In the lab, MgGeO3 (R-3) shows a density of 4.97 g/cm³ (ilmenite). When ilmenite-type MgGeO3 (space group R-3) is calculated with DFT (r2SCAN), the ρ is 4.96 g/cm³, the signed distance to the hull of all other phases (positive above) is 9 meV/atom and the cohesive energy (E_coh) is 5.16 eV per atom. When the (0001) surface of CsNdSe2 (space group P63/mmc) is calculated with r2SCAN+rVV10 (remark: 4f levels left out), the ionization potential is 2.06 eV. When orthorhombic K2O11Sb4 (space group Pmma) is calculated with DFT (r2SCAN), the formation enthalpy is -1.65 eV per atom. We ran r2SCAN+rVV10 on cubic GeLiRhZn (space group F-43m) and found that its bulk modulus K is 130 GPa. We ran DFT (r2SCAN) on tetragonal CaGe2Ni4 (space group I4/mcm) and found that its magnetic moment is 0.00 μB per atom. When NaLi8Sb3 (space group P-3m1) is calculated with hybrid DFT (HSE06), the calculated Eg is 1.20 eV. We ran DFT (r2SCAN) on tetragonal Ge3Ni2Zn (space group P-4m2) and found that its bulk modulus K is 123 GPa. When triclinic LiO16Pt14Tc (space group P-1) is calculated with DFT (r2SCAN), the ρ is 12.59 g/cm³, the signed distance to the hull of all other phases (positive above) is 154 meV/atom and the cohesive energy (E_coh) is 4.68 eV per atom. When rhombohedral Pd2Pt3 (space group R-3m) is calculated with DFT (r2SCAN), the ρ is 17.53 g/cm³, the signed distance to the hull of all other phases (positive above) is 25 meV/atom, the cohesive energy (E_coh) is 5.06 eV per atom and the DOS at EF is 1.68 per eV per atom. We ran r2SCANh on Cu16ZnGa15Se16S15I (space group P1) (no spin) and found that its calculated Eg is 1.61 eV. When orthorhombic Fe4O5 (space group Cmcm) is calculated with r2SCAN+U, the formation enthalpy is -1.54 eV per atom. When trigonal CoNi2 (space group P-3m1) is calculated with DFT (r2SCAN), the magnetic moment is 1.09 μB per atom. We ran DFT (r2SCAN) on tetragonal Au2FePd2 (space group I4/mmm) and found that its formation enthalpy is -0.13 eV per atom. We ran a learned potential, on slabs that it relaxed and DFT didn't on cubic C4HfTa3 (space group Pm-3m) and found that its ⟨γ⟩_Wulff (MLIP-relaxed slabs, not DFT-relaxed) is 2.07 J/m², its fractional contribution of the dominant facet family to the Wulff surface area, using MLFF-relaxed rather than DFT-relaxed slabs is 100 %, its Wulff shape flatness (MLIP-relaxed slabs, no DFT relaxation) is 1, its equilibrium crystal shape (ECS) elongation from MLFF-relaxed slabs without DFT relaxation is 1 and its ECS sphericity from MLFF-relaxed slabs without DFT relaxation is 0.81. When rhombohedral ordered Ga0.5Al0.5Ge0.75Si0.25Se (space group R3m) is calculated with r2SCAN+rVV10, the magnetic moment is 0.00 μB per atom. When monoclinic As2CsNaSi (space group C2/m) is calculated with hybrid DFT (HSE06), the calculated Eg is 1.59 eV.